{"formula": "ZrMoN", "sg": "P4/nmm", "case": "at p = 16 GPa", "xc": "PBEsol+DMFT", "highest long-lived on-site d-electron moment in the paramagnetic (PM) phase [μ_B]": 0.096, "max. d-shell μ_inst [μ_B]": 1.727, "quasiparticle mass enhancement": 1.067}
{"formula": "Sr4NiPtCu2P4", "sg": "Imm2", "case": "-1% biaxial strain in the (001) plane", "xc": "GGA-PBEsol", "calculated band gap [eV]": 0.0}
{"formula": "Na2AgAuF8", "sg": "Fmmm", "xc": "r2SCAN meta-GGA", "cell volume per atom [A^3/atom]": 13}
{"formula": "Na3VH6", "sg": "R-3", "xc": "r2SCAN meta-GGA", "cell volume per atom [A^3/atom]": 12}
{"formula": "WTiSiN", "sg": "Pmm2", "xc": "AM05", "remark": "doubtful: it includes the strain energy of another functional's geometry", "heat of formation [eV per atom]": -0.5}
{"formula": "BeCdHgZnS4", "sg": "Pm", "xc": "r2SCAN meta-GGA", "total (electronic + ionic) dielectric constant": 12}
{"formula": "AcRhH6", "sg": "R-3m", "xc": "WC", "harmonic average of the effective mass of holes over crystal directions [m₀]": 0.457}
{"formula": "HfW2C2", "sg": "Immm", "xc": "SevenNet-l3i5 (machine-learned potential)", "remark": "without LO-TO splitting", "top zone-centre optical mode [cm-1]": 555}